DFT results

- amorphous Ta₂₁.₉Bi₉.₄O₆₈.₈: r2SCAN with HSE06's shift (remark: a learned potential made the glass) theoretical Tauc gap 4.282 eV, refractive index at 633 nm 2.199
- amorphous germanium-arsenic-tellurium-selenium (22 at.% Ge, 14 at.% As, 11 at.% Te and 53 at.% Se): r2SCAN with HSE06's shift (remark: a learned potential made the glass; this method failed a lab check: Tauc gap, between like materials) theoretical Tauc gap 1.461 eV
- amorphous Ge21Se42S37: r2SCAN with HSE06's shift (remark: a learned potential made the glass; this method failed a lab check: Tauc gap, between like materials) theoretical Tauc gap 2.010 eV
- amorphous Si₁₈.₂P₈.₆Ti₅.₁O₆₈.₁: r2SCAN with HSE06's shift (remark: a learned potential made the glass) theoretical Tauc gap 4.920 eV, refractive index at 633 nm 1.558
- amorphous Si₂₈.₅Ba₁₁.₄Al₃.₉O₁₉.₆N₃₆.₅: r2SCAN with HSE06's shift (remark: a learned potential made the glass) theoretical Tauc gap 4.130 eV, refractive index at 633 nm 1.893
- amorphous Al₃₀.₃Ti₈.₁O₆₁.₆: r2SCAN with HSE06's shift (remark: a learned potential made the glass) theoretical Tauc gap 4.441 eV, refractive index at 633 nm 1.847
- amorphous Zr39Al34Ti27 oxide: r2SCAN with HSE06's shift (remark: a learned potential made the glass) theoretical Tauc gap 4.229 eV, refractive index at 633 nm 2.117
- amorphous Hf68Al20Zr12 oxynitride with 28% N: r2SCAN with HSE06's shift (remark: a learned potential made the glass) theoretical Tauc gap 3.625 eV, refractive index at 633 nm 2.264
- amorphous Zr95Al5 oxynitride with 18% N: r2SCAN with HSE06's shift (remark: a learned potential made the glass) theoretical Tauc gap 3.654 eV, refractive index at 633 nm 2.355
- amorphous Si₃₁Zr₂.₃O₆₆.₇: r2SCAN with HSE06's shift (remark: a learned potential made the glass) theoretical Tauc gap 5.841 eV, refractive index at 633 nm 1.502
- amorphous indium-germanium-tellurium (5 at.% In, 37 at.% Ge and 58 at.% Te): r2SCAN with HSE06's shift (remark: a learned potential made the glass; this method failed a lab check: Tauc gap, between like materials) theoretical Tauc gap 0.366 eV
- amorphous Hf46Zr35Si19 oxide: r2SCAN with HSE06's shift (remark: a learned potential made the glass) theoretical Tauc gap 5.270 eV, refractive index at 633 nm 2.034
- amorphous Hf39Zr32Al29 oxide: r2SCAN with HSE06's shift (remark: a learned potential made the glass) theoretical Tauc gap 5.436 eV, refractive index at 633 nm 2.013
- amorphous Zr₃₅.₂La₃.₉O₃₀.₅N₃₀.₅: r2SCAN with HSE06's shift (remark: a learned potential made the glass) theoretical Tauc gap 2.976 eV, refractive index at 633 nm 2.588
- amorphous Si₃₄.₁Y₈O₁₃.₃N₄₄.₆: r2SCAN with HSE06's shift (remark: a learned potential made the glass) theoretical Tauc gap 4.207 eV, refractive index at 633 nm 2.035
- amorphous Ti₂₁.₃Si₁₂O₆₆.₇: r2SCAN with HSE06's shift (remark: a learned potential made the glass) theoretical Tauc gap 4.271 eV, refractive index at 633 nm 2.016